DFT-LDA gives TiTa2Si6 in C222 a density of states within about 0.2 eV of the Fermi level of 0.231 states/eV per atom.
r²SCAN gives NaFeAs in P4/nmm (-3% biaxial strain in the (001) plane) a calculated band gap of 0.00 eV.
GGA-PBE predicts that cubic O3SnSr has a mean electron mass of 0.21 m_e.
MACE-MPA-0 (machine-learned potential) gives an ultrathin sheet of BiSbSnTe4 (strained -3% along both in-plane axes) an energy relative to the unstrained cell of 11.46 meV/atom and a mean in-plane stress, positive in tension of -2.671 N/m.
HSE06@PBE gives orthorhombic Au2S3 in Fdd2, orthorhombic (remark: doubtful: the step to a band edge, which was taken from another method's bands, may not hold here) a calculated band gap of 0.84 eV.
HSE06@PBE gives orthorhombic N8Si6Sr in Imm2, orthorhombic a calculated smallest direct gap of 4.934 eV.
GGA-PBEsol predicts that tetragonal CaSn2Ti2 in P4/nmm, tetragonal has a density of 5.188 g/cm³, a mean distance to the nearest neighbour of 2.881 Å, a lattice constant a of 4.319 Å, a lattice constant c of 12.81 Å and a mean distance from the Sn site to its first shell of neighbours of 2.894 Å.
PET-OMAD-S (machine-learned potential) gives monoclinic C5Mo4Ti4 in Cm, monoclinic a lowest optical phonon at the zone centre (negative if imaginary) of 170.9 cm⁻¹.